Computed values

- InSbS3 (Pnma), Sn on Sb's site: r2SCAN+rVV10 with HSE06 band edges (remark: further charges may be stable) 300 K emission peak width (FWHM) for capture of a CBM electron by the 0 charge state 0.37 eV